* Co3Si5P (space group P-3m1), compare: mixture: RPBE band gap in RPBE 0.00 eV